Q: What does HSE06 give for the (010) surface of Cd3Zn2SeTe4 (Imm2) (4.4 Å film)?
A: The calculated band gap is 2.39 eV.

Q: What does HSE06 give for NaSe (P63/mmc)?
A: The calculated band gap is 1.47 eV.

Task: estimate the HSE06 result for ordered HgSe0.4Te0.6 (Imm2).
Answer: calculated band gap 0.00 eV

Q: What does PBEsol+DMFT give for Mg5RhIn2 (Amm2)?
A: The calculated band gap is 0.00 eV.

Q: What does HISS give for a (110) slab of NaTaN2 (I-42d) (3.8 Å thick)?
A: The calculated band gap is 2.34 eV.

Task: estimate the HISS result for a two-dimensional crystal of NbTe2 (P63/mmc) (2L).
Answer: calculated band gap 0.00 eV
In the lab, bulk NbTe2 (C2/m) shows a band gap of 0 eV (a metal, no gap).

Q: What does HSE06 give for a (101) slab of LaRhAsF (P4/nmm) (7.3 Å thick)?
A: The calculated band gap is 0.45 eV.

Q: What does vdW-DF-cx give for a (110) slab of ScZrRuGa (P4mm) (11.5 Å thick)?
A: The calculated band gap is 0.00 eV.

Q: What does PBEsol give for a (10-10) slab of Hf6NiSe2 (P-62m) (12.7 Å thick)?
A: The calculated band gap is 0.00 eV.

Q: What does HISS+SOC give for a (001) slab of SrSnF6 (Fm-3m) (13.1 Å thick)?
A: The calculated band gap is 8.67 eV.

Q: What does SCAN+rVV10 give for Cu2Si (P4/nmm)?
A: The calculated band gap is 0.00 eV.

Task: estimate the HSE12 result for a (110) slab of CoSn4 (I41/acd) (8.7 Å thick).
Answer: calculated band gap 0.00 eV